Calculated properties

Compound	Functional	Remark	Vacuum work function [eV]
Pt(111) with a quarter monolayer of Cl	GGA-PBEsol	the clean slab's structure differs between functionals; the added element's arrangement is assumed	5.2